crystal & symmetry & theory & result \\
\hline
ordered MoSe$_{1.5}$S$_{0.5}$ & P-6m2, No. 187 & r²SCAN+rVV10 & electrons per atom (filled shells, Mo 4d) 5.2; band centre from the valence band top (filled shells, Mo 4d) -3.14 eV; electrons per atom (filled shells, Se 4p) 4.2; band centre from the valence band top (filled shells, Se 4p) -3.45 eV; electrons per atom (filled shells, S 3p) 4.3; band centre from the valence band top (filled shells, S 3p) -4.11 eV \\
Ni1 S2 Se4 V2 & C2/m, No. 12 & r²SCAN+rVV10 & electrons per atom (filled shells, S 3p) 4.4; band centre from the Fermi level (filled shells, S 3p) -3.71 eV \\
C$_{15}$H$_{11}$N$_{3}$O$_{3}$ & P-1, No. 2 & r²SCAN+rVV10 & electrons per atom (filled shells, N 2p) 2.7; band centre from the valence band top (filled shells, N 2p) -5.86 eV \\
Al2 Cu2 Fe1 Hf2 Pd1 & P-4m2, No. 115 & r²SCAN & electrons per atom (filled shells, Hf 5d) 3.2; band centre from the Fermi level (filled shells, Hf 5d) -2.64 eV; electrons per atom (filled shells, Fe 3d) 6.9; band centre from the Fermi level (filled shells, Fe 3d) -1.74 eV; electrons per atom (filled shells, Pd 4d) 9.2; band centre from the Fermi level (filled shells, Pd 4d) -4.00 eV \\
Fr1 O3 Rb1 Sn1 & C2/c, No. 15 & r²SCAN & electrons per atom (filled shells, O 2p) 5.1; band centre from the valence band top (filled shells, O 2p) -1.57 eV \\
La4YCu5 & P4/mmm & r²SCAN & electrons per atom (filled shells, La 5d) 2.4; band centre from the Fermi level (filled shells, La 5d) -1.88 eV; electrons per atom (filled shells, La 4f) 0.2; band centre from the Fermi level (filled shells, La 4f) -1.43 eV; electrons per atom (filled shells, Y 4d) 2.2; band centre from the Fermi level (filled shells, Y 4d) -1.97 eV \\
Na3BaSr2Bi3 & Amm2 & r²SCAN+rVV10 & electrons per atom (filled shells, Ba 5p) 6.0; band centre from the valence band top (filled shells, Ba 5p) -13.65 eV; electrons per atom (filled shells, Bi 6s) 1.8; band centre from the valence band top (filled shells, Bi 6s) -9.70 eV; electrons per atom (filled shells, Bi 6p) 4.9; band centre from the valence band top (filled shells, Bi 6p) -1.13 eV \\
La2AgGa10 & I4/mmm & r²SCAN & electrons per atom (filled shells, Ga 4s) 1.0; band centre from the Fermi level (filled shells, Ga 4s) -6.88 eV; electrons per atom (filled shells, Ga 4p) 2.1; band centre from the Fermi level (filled shells, Ga 4p) -3.73 eV \\
Ag2 Al1 Y1 & Fm-3m, No. 225 & r²SCAN & electrons per atom (filled shells, Y 4d) 2.4; band centre from the Fermi level (filled shells, Y 4d) -2.35 eV; electrons per atom (filled shells, Ag 4d) 9.7; band centre from the Fermi level (filled shells, Ag 4d) -5.27 eV; electrons per atom (filled shells, Al 3p) 2.7; band centre from the Fermi level (filled shells, Al 3p) -2.41 eV \\
Nb2 P1 Te2 & R-3m, No. 166 & r²SCAN+rVV10 & electrons per atom (filled shells, Te 5p) 4.2; band centre from the Fermi level (filled shells, Te 5p) -3.12 eV \\
LaZn11Al & C2/m & r²SCAN & electrons per atom (filled shells, Al 3p) 3.4; band centre from the Fermi level (filled shells, Al 3p) -4.03 eV \\
B4 Nb2 Ti1 & Immm, No. 71 & r²SCAN & electrons per atom (filled shells, Ti 3d) 2.8; band centre from the Fermi level (filled shells, Ti 3d) -3.09 eV; electrons per atom (filled shells, Nb 4d) 4.1; band centre from the Fermi level (filled shells, Nb 4d) -3.20 eV; electrons per atom (filled shells, B 2p) 2.5; band centre from the Fermi level (filled shells, B 2p) -4.83 eV \\
Fe1 Mo1 O4 & P2$_{1}$/c, No. 14 & r²SCAN+U & electrons per atom (filled shells, Fe 3d) 6.1; band centre from the valence band top (filled shells, Fe 3d) -3.43 eV; electrons per atom (filled shells, Mo 4d) 3.4; band centre from the valence band top (filled shells, Mo 4d) -5.60 eV; electrons per atom (filled shells, O 2p) 4.9; band centre from the valence band top (filled shells, O 2p) -4.14 eV \\
Co1 Fe1 Mn2 P2 & Pmc2$_{1}$, No. 26 & r²SCAN & electrons per atom (filled shells, Mn 3d) 5.6; band centre from the Fermi level (filled shells, Mn 3d) -3.13 eV; electrons per atom (filled shells, Fe 3d) 7.0; band centre from the Fermi level (filled shells, Fe 3d) -2.40 eV; electrons per atom (filled shells, Co 3d) 8.0; band centre from the Fermi level (filled shells, Co 3d) -2.47 eV \\
C8H8Ag2N4O5S & P-1 & r²SCAN+rVV10 & electrons per atom (filled shells, N 2p) 3.0; band centre from the valence band top (filled shells, N 2p) -5.15 eV; electrons per atom (filled shells, H 1s) 0.6; band centre from the valence band top (filled shells, H 1s) -6.92 eV; electrons per atom (filled shells, S 3p) 1.2; band centre from the valence band top (filled shells, S 3p) -6.59 eV \\
Cd1 P4 & P2$_{1}$/c, No. 14 & r²SCAN & electrons per atom (filled shells, Cd 4d) 10; band centre from the valence band top (filled shells, Cd 4d) -9.04 eV; electrons per atom (filled shells, P 3p) 3.6; band centre from the valence band top (filled shells, P 3p) -4.54 eV \\
Ac5 As2 Cl1 O10 & C2/m, No. 12 & r²SCAN & electrons per atom (filled shells, Ac 6d) 1.1; band centre from the valence band top (filled shells, Ac 6d) -2.25 eV; electrons per atom (filled shells, Ac 5f) 0.4; band centre from the valence band top (filled shells, Ac 5f) -1.71 eV; electrons per atom (filled shells, As 4s) 1.2; band centre from the valence band top (filled shells, As 4s) -6.81 eV \\
terbium gallium garnet (Tb$_{3}$Ga$_{5}$O$_{12}$) & - & r²SCAN & electrons per atom (filled shells, O 2p) 4.9; band centre from the valence band top (filled shells, O 2p) -1.75 eV \\
Ba3Sn2VO9 & C2/m & r²SCAN+U & electrons per atom (filled shells, Ba 5p) 5.9; band centre from the valence band top (filled shells, Ba 5p) -11.24 eV; electrons per atom (filled shells, Sn 5s) 0.6; band centre from the valence band top (filled shells, Sn 5s) -7.72 eV; electrons per atom (filled shells, Sn 5p) 0.9; band centre from the valence band top (filled shells, Sn 5p) -5.04 eV \\
CaGe2 & P-3m1 & r²SCAN & electrons per atom (filled shells, Ge 4s) 1.5; band centre from the Fermi level (filled shells, Ge 4s) -9.14 eV; electrons per atom (filled shells, Ge 4p) 3.1; band centre from the Fermi level (filled shells, Ge 4p) -3.49 eV \\
TbFe6Sn6 & Cmcm & r²SCAN & electrons per atom (filled shells, Tb 5d) 2.6; band centre from the Fermi level (filled shells, Tb 5d) -2.92 eV; electrons per atom (filled shells, Fe 3d) 6.8; band centre from the Fermi level (filled shells, Fe 3d) -2.87 eV; electrons per atom (filled shells, Sn 5s) 1.4; band centre from the Fermi level (filled shells, Sn 5s) -8.08 eV \\
K1 Sc1 Se1 Te1 & R3m, No. 160 & r²SCAN+rVV10 & electrons per atom (filled shells, K 3p) 6.0; band centre from the valence band top (filled shells, K 3p) -14.20 eV; electrons per atom (filled shells, Sc 3d) 1.6; electrons per atom (filled shells, Te 5s) 1.8; band centre from the valence band top (filled shells, Te 5s) -10.46 eV; electrons per atom (filled shells, Te 5p) 4.9 \\
Ga1 Hf3 Ni12 & P4/mmm, No. 123 & r²SCAN & electrons per atom (filled shells, Hf 5d) 3.3; band centre from the Fermi level (filled shells, Hf 5d) -3.30 eV; electrons per atom (filled shells, Ni 3d) 8.9; band centre from the Fermi level (filled shells, Ni 3d) -2.04 eV; electrons per atom (filled shells, Ga 4s) 1.3; band centre from the Fermi level (filled shells, Ga 4s) -7.46 eV \\
Cs2 Ni1 O6 Pu1 & P-3m1, No. 164 & r²SCAN+U & electrons per atom (filled shells, Cs 5p) 5.9; band centre from the valence band top (filled shells, Cs 5p) -6.77 eV; electrons per atom (filled shells, Ni 3d) 8.2; band centre from the valence band top (filled shells, Ni 3d) -2.88 eV; electrons per atom (filled shells, Pu 6d) 1.6; band centre from the valence band top (filled shells, Pu 6d) -4.04 eV \\
O3 Rb3 Ru1 & Cmcm, No. 63 & r²SCAN & electrons per atom (filled shells, Rb 4p) 5.9; band centre from the valence band top (filled shells, Rb 4p) -12.15 eV; electrons per atom (filled shells, Ru 4d) 6.3; band centre from the valence band top (filled shells, Ru 4d) -3.21 eV; electrons per atom (filled shells, O 2p) 5.0; band centre from the valence band top (filled shells, O 2p) -4.29 eV \\
C$_{44}$H$_{26}$ & P-1, No. 2 & r²SCAN+rVV10 & electrons per atom (filled shells, C 2p) 3.0; band centre from the valence band top (filled shells, C 2p) -5.84 eV; electrons per atom (filled shells, H 1s) 0.7; band centre from the valence band top (filled shells, H 1s) -6.47 eV \\
Ge2 Sc1 Y2 & P4/mbm, No. 127 & r²SCAN & electrons per atom (filled shells, Y 4d) 2.1; band centre from the Fermi level (filled shells, Y 4d) -2.03 eV; electrons per atom (filled shells, Sc 3d) 1.6; band centre from the Fermi level (filled shells, Sc 3d) -1.43 eV; electrons per atom (filled shells, Ge 4s) 1.3; band centre from the Fermi level (filled shells, Ge 4s) -8.66 eV \\
Bi2 Ca1 Ga1 & P4/mmm, No. 123 & r²SCAN+rVV10 & electrons per atom (filled shells, Ga 4s) 1.7; band centre from the Fermi level (filled shells, Ga 4s) -5.28 eV; electrons per atom (filled shells, Ga 4p) 1.9; electrons per atom (filled shells, Bi 6s) 1.8; band centre from the Fermi level (filled shells, Bi 6s) -10.95 eV; electrons per atom (filled shells, Bi 6p) 3.5 \\
Au2 Ba1 In1 & Pnma, No. 62 & r²SCAN & electrons per atom (filled shells, In 5p) 2.6; band centre from the Fermi level (filled shells, In 5p) -2.72 eV \\
CsTl2BiF6 & P21/c & r²SCAN & electrons per atom (filled shells, Cs 5p) 5.9; band centre from the valence band top (filled shells, Cs 5p) -6.38 eV; electrons per atom (filled shells, Tl 6s) 1.9; band centre from the valence band top (filled shells, Tl 6s) -2.52 eV; electrons per atom (filled shells, Tl 6p) 0.4; band centre from the valence band top (filled shells, Tl 6p) -3.05 eV \\
Na3 Ni1 O6 Tl2 & C2/m, No. 12 & r²SCAN+U & electrons per atom (filled shells, Tl 6s) 0.8; band centre from the valence band top (filled shells, Tl 6s) -5.44 eV; electrons per atom (filled shells, Tl 6p) 0.7; band centre from the valence band top (filled shells, Tl 6p) -3.12 eV; electrons per atom (filled shells, Ni 3d) 8.1; band centre from the valence band top (filled shells, Ni 3d) -3.22 eV \\
Mg5Ag4 & I4/mmm & r²SCAN & electrons per atom (filled shells, Ag 4d) 9.9; band centre from the Fermi level (filled shells, Ag 4d) -5.31 eV \\